First-principles data

triclinic V₂Cs₂TeSSe₄ (P1) | r²SCAN | formation energy: -0.97 eV per atom